hexafluoroacetylacetone (enol) adsorbed on amorphous SiO2 with 4.1 OH per nm², coverage 0.69 per nm², intact | r2SCAN+rVV10 (remark: one small patch, and a learned potential made the glass; the surface is metastable, as it has a lower form) | shortest hydrogen bond (O-H···O, from the surface's H to the acceptor): 1.84 Å | largest change in C-F bond length on adsorption: 0.021 Å | largest change in O-H bond length on adsorption: -0.014 Å | largest change in C-C bond length on adsorption: -0.013 Å
EtSH adsorbed on amorphous Si3N4 with 4.3 NH2 and 4.3 NH per nm², coverage 0.86 per nm², intact | r2SCAN+rVV10 (remark: one small patch, and a learned potential made the glass; the surface is metastable, as it has a lower form) | shortest hydrogen bond (S-H···N, from the adsorbate's H to the acceptor): 2.03 Å | largest change in S-H bond length on adsorption: 0.027 Å
HNEt2 adsorbed on Si(100)-(2×1), with one OH and one H on each dimer, and every OH on the same side of the row, coverage 0.85 per nm², intact | r2SCAN+rVV10 | shortest hydrogen bond (O-H···N, from the surface's H to the acceptor): 1.58 Å | largest change in C-N bond length on adsorption: 0.011 Å
AsCl3 adsorbed on hydroxylated α-Al2O3(0001) with 15.3 × 10¹⁴ bridging OH per cm², coverage 0.73 per nm², intact | r2SCAN+rVV10 | shortest hydrogen bond (O-H···Cl, from the surface's H to the acceptor): 2.32 Å | largest change in As-Cl bond length on adsorption: 0.057 Å
Sn(NMe2)4 adsorbed on Si0.5Ge0.5(100), with OH on each dimer's Si and H on its Ge, on alternate sides of the row, coverage 0.82 per nm², intact | r2SCAN+rVV10 (remark: one random arrangement of the alloy; at best metastable, as a reacted form is lower in r2SCAN+rVV10) | shortest hydrogen bond (O-H···N, from the surface's H to the acceptor): 1.72 Å | largest change in Sn-N bond length on adsorption: 0.043 Å | largest change in C-N bond length on adsorption: 0.019 Å | largest change in C-H bond length on adsorption: -0.013 Å
acetylacetone (enol) adsorbed on TiN(111), with a full layer of O in the places of the next N, and H on one O in three, coverage 1.08 per nm², intact | r2SCAN+rVV10 (remark: an idealized termination) | shortest hydrogen bond (O-H···O, from the surface's H to the acceptor): 1.70 Å | largest change in O-H bond length on adsorption: -0.018 Å